We ran GGA-PBEsol on orthorhombic lanthanum diarsenide (Cmmm) and found that its formation energy is -1.0 eV per atom. When rhombohedral Cs1 Sb1 Se1 Te1 (R3m) is calculated with GGA-PBEsol, the formation energy is -0.6 eV per atom. We ran LDA on tetragonal Ir1 Sc1 Si3 (I4mm) (remark: doubtful: it includes the strain energy of another functional's geometry) and found that its formation energy is -0.7 eV per atom. We ran SG4 on orthorhombic B4 Pt1 V3 (Pmmm) and found that its formation energy is -0.8 eV per atom.